Calculated properties

Within PET-OMat-S (machine-learned potential), Fe5Co3PtNi (space group P4mm) (remark: without LO-TO splitting) is found to have a maximum zone-center phonon frequency (no LO-TO splitting) of 268 cm-1.
Ca1 Ga4 Ni1 (space group No. 51) was studied in PBEsol (remark: without LO-TO splitting), where its maximum zone-center phonon frequency (no LO-TO splitting) equals 322 cm-1.
Cd2 In2 O5 (space group No. 160) was studied in MACE-MPA-0 (machine-learned potential) (remark: without LO-TO splitting), where its maximum zone-center phonon frequency (no LO-TO splitting) equals 545 cm-1.
Cr2WMoN4 (space group P-6m2) was studied in SevenNet-0 (machine-learned potential) (remark: without LO-TO splitting), where its maximum zone-center phonon frequency (no LO-TO splitting) equals 544 cm-1.
Within PET-OMAD-S+D3(BJ) (machine-learned potential), Hf1 Mg3 N6 Ti2 (space group No. 12) (remark: without LO-TO splitting) is found to have a maximum zone-center phonon frequency (no LO-TO splitting) of 715 cm-1.
Within SevenNet-l3i5 (machine-learned potential), BaPd2Ag4 (space group I4/mmm) (remark: without LO-TO splitting) is found to have a maximum zone-center phonon frequency (no LO-TO splitting) of 172 cm-1.
Within rVV10, Ag2TcBr6 (space group R-3) (remark: without LO-TO splitting) is found to have a maximum zone-center phonon frequency (no LO-TO splitting) of 210 cm-1.
Within PBEsol, Ca1 Cu3 La2 (space group No. 123) (remark: without LO-TO splitting) is found to have a maximum zone-center phonon frequency (no LO-TO splitting) of 175 cm-1.